- Fe3Co4Zn (P4/mbm): r2SCAN formation energy -0.2 eV/atom
- NiSnO3 (R3c): HSE06 mean altermagnetic splitting in HSE06 0.031 eV
- trimagnesium diantimonide (P42/nmc): r2SCANh formation energy -0.6 eV/atom; vs measured: Mg3Sb2 (P-3m1): formation enthalpy = -68.1 kcal/mol
- Cu5Li2AsCl (P4/nmm), (001)-oriented surface: r2SCAN work function 3.8 eV
- chromium monoarsenide (P63/mmc), (20-23)-oriented surface: r2SCAN surface energy 1.3 J/m2
- Mn5Mo3Zr2Hf2 (P-6m2): PBEsol+DMFT at 600 K with a fixed double counting, paramagnetic paramagnet's gap by DMFT 0.0 eV, mass enhancement by DMFT 2.80, electronic heat capacity coefficient γ by DMFT, per formula unit 152.7 mJ/(mol K²), instantaneous local moment by DMFT 2.71 μB, lasting local moment by DMFT 1.80 μB
- Fe4Cu2BiLiO12 (Immm): r2SCAN net magnetic moment 0.7 μB/atom
- Zn2Y2O5 (Pc): r2SCAN net magnetic moment 0.0 μB/atom
- BiAgMgAcAs (P3m1): r2SCAN+rVV10 volume 28 Å³/atom
- aluminium sulphide (R-3c): PBEsol net magnetic moment 0.0 μB/atom
- Nd2PdGeRu2O12 (P312): r2SCAN+rVV10 (remark: 4f moments left out) net magnetic moment 0.0 μB/atom
- Fe2Th (P63/mmc), (10-12)-oriented surface: r2SCAN surface energy 1.6 J/m2
- cadmium(II) oxide (Fm-3m): AFQMC on cohesion (with the RPA's size correction) cohesive energy by AFQMC 3.22 eV per atom, share of the cohesive energy that comes from correlation 54 %; vs measured: cohesive energy = 147.5 kcal/mol, or 3.198 eV per atom (rock salt)
- Zn3Ba3N4 (C2): r2SCAN density 4.96 g/cm³, energy above competing phases 97 meV/atom, cohesive energy 3.42 eV/atom
- GaIn3Fe3MnO12 (C2/c): r2SCAN+U density 6.05 g/cm³, energy above competing phases 46 meV/atom
- MgSb5 (P-3m1): r2SCAN+rVV10 formation energy 0.0 eV/atom
- SnFe4V2Ge (P4/mmm): r2SCAN volume 13 Å³/atom
- GaCuO (C2/m): r2SCAN energy above competing phases 46 meV/atom
- Al2ZnSi2 (Pmm2): r2SCAN volume 17 Å³/atom
- Sc2Mg2Te5 (P4/mmm): r2SCAN+rVV10 formation energy -1.1 eV/atom
- WSc3N5 (C2/m): r2SCAN formation energy -1.6 eV/atom
- BeCo2 (I4/mmm), (100)-oriented surface: r2SCAN work function 4.3 eV
- wurtzite lithium chloride: the relaxation of a second structure type (r2SCAN) computed functional's gap in the rock-salt form 7.29 eV
- vanadium(IV) selenide (Pnnm): r2SCAN+D4 shear modulus 46 GPa, Young's modulus 116 GPa